Simulation summary

SrCaGa2 (Amm2) by HSE06 (remark: doubtful: it includes the strain energy of another functional's geometry) → enthalpy of formation -0.4 eV per atom